tetragonal NiPtRu2 (P4mm), +2.4% (001) biaxial strain
functional: GGA-PBE
out-of-plane strain ε⊥ for the (001) orientation: -2.587 %

monoclinic Sn2Ag3Ni3 (Pm), +3.6% (001) biaxial strain
functional: GGA-PBE
out-of-plane strain ε⊥ for the (001) orientation: -3.617 %

tetragonal NbZrCN (P4mm), -1.5% (001) biaxial strain
functional: GGA-PBE
out-of-plane strain ε⊥ for the (001) orientation: 0.636 %

tetragonal ordered CuGa0.5Al0.5Te2 (I-4), -0.5% (001) biaxial strain
functional: GGA-PBEsol
out-of-plane strain ε⊥ for the (001) orientation: 0.580 %

tetragonal Ge2Si (I-4m2), +2% (001) biaxial strain
functional: r2SCAN meta-GGA
out-of-plane strain ε⊥ for the (001) orientation: -1.381 %

Sr2HfMnO6 (P4/mmm), -1.2% biaxial strain in the (001) plane
functional: GGA-PBEsol
remark: not the ground state
out-of-plane strain ε⊥ for the (001) orientation: 0.573 %

Co3Pt2Ni3 (P-4m2), +0.8% biaxial strain in the (001) plane
functional: DFT-LDA
out-of-plane strain ε⊥ for the (001) orientation: -0.932 %

tetragonal Co3Ir3MoTi (P-4m2), -1% (001) biaxial strain
functional: GGA-PBEsol
out-of-plane strain ε⊥ for the (001) orientation: 0.899 %

tetragonal tungsten triselenide (P-42_1m), -1.6% (001) biaxial strain
functional: PBE+D3(BJ)
out-of-plane strain ε⊥ for the (001) orientation: 0.585 %

tetragonal ScGeSbTe4 (I-4m2), -0.75% (001) biaxial strain
functional: GGA-PBE
out-of-plane strain ε⊥ for the (001) orientation: 0.120 %

tetragonal Cd4YPO4 (P4/mmm), +0.8% (001) biaxial strain
functional: GGA-PBE
out-of-plane strain ε⊥ for the (001) orientation: -0.539 %

cristobalite-type germanium dioxide (P4_12_12), -1.2% (001) biaxial strain
functional: GGA-PBEsol
out-of-plane strain ε⊥ for the (001) orientation: 0.572 %